1. the reaction Si(CH3)(N(C(CH3)(NCH3))(CH3))* → SiN(C(CH3)(NCH3))(CH3)* + CH3* on Ir(111): rev-vdW-DF2 (remark: not checked against measurements) energy change of the surface reaction, each species adsorbed on its own 0.71 eV
2. bare ruthenium(0001), reaction BuCN → C5H8N* + H* (by C-H scission; BuCN = pentanenitrile), 1.01 nm² cell: r2SCAN+rVV10 (remark: not checked against measurements) E(adsorbed products) − E(separated reactants) -2.36 eV
3. bare W(110), reaction Hf(OiPr)4 → Hf(OiPr)3* + OiPr* (Hf(OiPr)4 = tetraisopropoxohafnium), 1.48 nm² cell: RPBE//r2SCAN+rVV10 (remark: not checked against measurements) annealed-surface reaction energy, separated reactants to adsorbed products 0.15 eV
4. amorphous SiO2 with 4.1 OH/nm², reaction Ru(dmbd)(CO)3 → Ru(dmbd)(CO)2* + CO (Ru(dmbd)(CO)3 = tricarbonyl(2,3-dimethylbutadiene)ruthenium) at a full inhibitor layer of butylphosphonic acid (bound by BuPO3H2 + OH* → PC4H10O3* + H2O; 3.4 per nm²), less one molecule per cell,, 1.45 nm² cell: HSE06-D3(BJ)//r2SCAN+rVV10 (remark: not checked against measurements; a spectator ligand has slipped on or left its metal; one patch of a glass that a learned potential made; the slab has a lower form) E(separated products) − E(separated reactants) 1.70 eV
5. decomposition of adsorbed CuO(acac) to adsorbed Cu(acac) and an adsorbed O atom on Cu(111), acac: acetylacetonate: rev-vdW-DF2 (remark: this method puts whole depositions too far uphill) energy change of the surface reaction, each species adsorbed on its own 0.19 eV
6. N2H4* dissociation to 2 NH2* on Mo(110) pre-covered with 6.2 Br atoms/nm², 1.12 nm² cell: rev-vdW-DF2 (remark: not checked against measurements) energy change of the surface reaction, each species adsorbed on its own -2.57 eV
7. reaction N2H4* → 2 NH2* on Mo/N-terminated β-Mo2N(001): r2SCAN+rVV10//rev-vdW-DF2 (remark: not checked against measurements) energy change of the surface reaction, each species adsorbed on its own -2.37 eV
8. fluorinated monoclinic ZrO2(-111), with 18.0 F per nm², ligand transfer F* + BCl3 → Cl* + BFCl2, which hands Cl to a top Zr atom (originally bonded to 5 F and 3 O; already with 2 Cl in place of as many F), 1.33 nm² cell: HSE06-D3(BJ)//r2SCAN+rVV10 (remark: not checked against measurements; a surface atom is also pulled from its site; the starting surface has a lower form; the surface is metastable, as it has a lower form) energy of reaction between the separated reactants and the separated products -0.02 eV, reaction energy from the separated reactants to the adsorbed products, before desorption -0.36 eV, reaction energy of the product desorption step 0.34 eV